r²SCAN predicts that ordered In₀.₅Al₀.₂₅Ga₀.₂₅Sb (Pm, No. 6) (superlattice with a 1 + 1 repeat) has a mean nearest-neighbour (NN) distance of gallium for a coordination number of 4 of 2.705 Å and a mean nearest-neighbour (NN) distance of aluminum for a coordination number of 4 of 2.710 Å.
LDA predicts that ordered Al₀.₅Ga₀.₅PO₄ (C2, No. 5) (superlattice with a 1 + 1 repeat) has a mean nearest-neighbour (NN) distance of gallium for a coordination number of 4 of 1.811 Å and a mean nearest-neighbour (NN) distance of aluminum for a coordination number of 4 of 1.734 Å.
PBEsol predicts that ordered In₀.₅Al₀.₂₅Ga₀.₂₅As (Pm, No. 6) (superlattice with a 2 + 2 repeat) has a mean nearest-neighbour (NN) distance of gallium for a coordination number of 4 of 2.467 Å and a mean nearest-neighbour (NN) distance of aluminum for a coordination number of 4 of 2.465 Å.
PBE predicts that ordered In₀.₅Ga₀.₅P (Pmc2₁, No. 26) (superlattice with a 1 + 1 repeat) has a mean nearest-neighbour (NN) distance of gallium for a coordination number of 4 of 2.404 Å.
PBE predicts that ordered In₀.₅Al₀.₂₅Ga₀.₂₅P₀.₅As₀.₅ (Pm, No. 6) (superlattice with a 1 + 1 repeat) has a mean nearest-neighbour (NN) distance of gallium for a coordination number of 4 of 2.488 Å and a mean nearest-neighbour (NN) distance of aluminum for a coordination number of 4 of 2.473 Å.